r2SCAN-D4/SMD//B3LYP-D4 run on oxidation of the Si–Si bond in the silicon cluster model SiH(SiH₃)₂-SiH₃ by HO₂⁻ in aqueous solution, 1 further explicit water, etchant at 1 mol/L, multistep oxidation (remark: this method missed its lab check; the change with temperature is unreliable; with so few waters the barrier may be far off) finished: log10 of the per-bond transition state theory rate in s⁻¹ at 80 °C in 1 M etchant = 7.5